* NiAl3 [R-3m], -1.5% biaxial strain in the (0001) plane: rSCAN theoretical band gap 0.00 eV [lab value: unstrained NiAl3 (Pnma): band gap 0 eV (metallic, no gap)]
* cubic AlSe8V4 [#216]: PBE E_f -0.78 eV atom⁻¹
* Bi3S3SbTe3, ultrathin sheet, in-plane strain: -1%, biaxial: PBE+D3 (remark: doubtful) EA 4.52 eV
* Sc8AlInN10 [R-3m]: LDA (remark: doubtful: it includes the strain energy of another functional's geometry) E_f -2.02 eV atom⁻¹